DFT results

Calculations on V_O + 2F near the interface of a-Al2O3 on bixbyite In2O3(001) (2.4 Å inside the bixbyite In2O3 layer, measured from interface 1) with HISS (remark: one site in one model; shallow levels aren't counted) yield a stable charge across the gap of bixbyite In2O3 of 0.00 e.